Ta2Sn3S2Se8 (P3m1), neutral Se vacancy (site 3 of 8), 45-atom cell, from the pure elements | r²SCAN (remark: doubtful: it includes the strain energy of another functional's geometry) | formation energy: 2.35 eV